Computed values

MnTiTe2 [Pmna] was studied in r2SCAN+rVV10, where its net magnetic moment μ equals 0.0 Bohr magnetons per atom.

Li2Cu2O3 [P2/m] was studied in r2SCAN meta-GGA, where its net magnetic moment μ equals 0.0 Bohr magnetons per atom.

Within r2SCAN meta-GGA, HfPdGe [P-62m] is found to have an E_f of -0.8 eV per atom.

Within r2SCAN meta-GGA, ZnAl3O5 [P21/m] (nonmagnetic calculation) is found to have an E_f of -2.9 eV per atom.